{"formula": "tetragonal CrNb9", "sg": "P4/mmm", "xc": "SevenNet-l3i5 (machine-learned potential)", "E_form [eV per atom]": 0.04}
{"formula": "cubic FeIr3", "sg": "Pm-3m", "xc": "LDA", "remark": "not the ground state; doubtful", "compression modulus [GPa]": 388}